DFT results

At the r²SCAN level, Ti2Cu2In (P4/mbm) (spin-restricted) shows a volume of 16 Å³ per atom.
According to r²SCAN, Li2PtSn (F-43m) has a volume of 16 Å³ per atom.
According to r2SCAN+U, Cs2TlNiO4 (I-4) has a volume of 20 Å³ per atom.
At the GGA-PBE level, Li2(N3)Cl (P21/m) shows a volume of 18 Å³ per atom.
At the r²SCAN level, AgScTe2 (R-3m) shows a volume of 27 Å³ per atom.
According to r²SCAN, VMn2Sb3 (P63/mcm) has a volume of 22 Å³ per atom.
According to r2SCAN+rVV10, full-Heusler Ba2HgSn has a volume of 37 Å³ per atom.
According to r2SCAN+U, Cs3FeO(PO4) (Ama2) has a volume of 22 Å³ per atom.